{"compound": "solid Sn(C10H22Se2)Cl4 (C10H22Se2 has SMILES CCCC[Se]CC[Se]CCCC)", "system": "molecular solid, space group: C2/c, formula units per primitive cell: 2", "method": "r2SCAN-D4//rev-vdW-DF2", "remark": "the same calculation in rev-vdW-DF2 missed its lab check on differences between like compounds", "static sublimation energy (no vibrations) [kJ/mol]": 167.9, "sublimation enthalpy at 298 K [kJ/mol]": 163.6, "D4 dispersion part of the static sublimation energy [kJ/mol]": 78.7}
{"compound": "solid In(CH2tBu)(acac)(Me) (CH2tBu has SMILES CC(C)(C)[CH2-])", "system": "molecular solid, space group: P21/c, formula units per primitive cell: 4", "method": "r2SCAN+rVV10//rev-vdW-DF2", "remark": "the same calculation in rev-vdW-DF2 missed its lab check on differences between like compounds", "static sublimation energy (no vibrations) [kJ/mol]": 118.5, "sublimation enthalpy at 298 K [kJ/mol]": 113.0}
{"compound": "sublimation 1/2 Hf2(C5H12N3)6Cl2(s) → HfC15ClH36N9(g) (C5H12N3 has SMILES CN(C)C(=[N-])N(C)C)", "system": "molecular solid, space group: P-1, formula units per primitive cell: 1", "method": "PBE0-D4//rev-vdW-DF2", "remark": "the same calculation in rev-vdW-DF2 missed its lab check on differences between like compounds", "static sublimation energy (no vibrations) [kJ/mol]": 177.0, "sublimation enthalpy at 298 K (estimated as the static energy minus 2RT) [kJ/mol]": 172.0}
{"compound": "solid Si5H8Cl4 (SMILES Cl[SiH2][Si]([SiH2]Cl)([SiH2]Cl)[SiH2]Cl)", "system": "molecular solid, space group: I-4, formula units per primitive cell: 1", "method": "r2SCAN-D4//rev-vdW-DF2", "remark": "the same calculation in rev-vdW-DF2 missed its lab check on differences between like compounds", "static sublimation energy (no vibrations) [kJ/mol]": 99.7, "sublimation enthalpy at 298 K [kJ/mol]": 93.4, "D4 dispersion part of the static sublimation energy [kJ/mol]": 60.1}